{"compound": "Cd6S3TeSe2", "space_group": "P31m", "system": "(10-10) surface, 13.0 Å film", "method": "CHGNet 0.3.0 (machine-learned potential)", "specific surface energy [J m⁻²]": 0.2}
{"compound": "Hf2 Si1", "space_group": "No. 140", "system": "(1 0 0) surface, d_slab = 12.9 Å", "method": "WC", "remark": "doubtful: it includes the strain energy of another functional's geometry", "specific surface energy [J m⁻²]": 3.0}
{"compound": "ordered Cd0.5Zn0.5Se", "space_group": "No. 156", "system": "(11-20) surface, d_slab = 4.2 Å", "method": "MACE-MPA-0 (machine-learned potential)", "specific surface energy [J m⁻²]": 0.2}
{"compound": "B1 NaCl", "system": "(0 0 1) surface, d_slab = 8.4 Å", "experimental value": "surface energy = 0.3 J/m² ((001) face, extrapolated to 0 K, cleavage or contact angle)", "method": "DFT (LDA)", "remark": "doubtful: it includes the strain energy of another functional's geometry", "specific surface energy [J m⁻²]": 0.2}
{"compound": "YF3", "space_group": "P-3m1", "system": "(10-10) surface, 13.6 Å film", "method": "PET-OMAD-S (machine-learned potential)", "specific surface energy [J m⁻²]": 0.4}
{"compound": "Al1 Co1", "space_group": "No. 166", "system": "(10-10) surface, d_slab = 4.7 Å", "method": "SevenNet-0 (machine-learned potential)", "specific surface energy [J m⁻²]": 1.7}
{"compound": "Co4 Fe1", "space_group": "No. 139", "system": "(1 1 0) surface, d_slab = 3.5 Å", "method": "MACE-MPA-0 (machine-learned potential)", "specific surface energy [J m⁻²]": 2.4}
{"compound": "Al1 As1 In2 Sb2", "space_group": "No. 156", "system": "(11-20) surface, d_slab = 8.9 Å", "method": "DFT-PBE", "remark": "doubtful: it includes the strain energy of another functional's geometry", "specific surface energy [J m⁻²]": 0.4}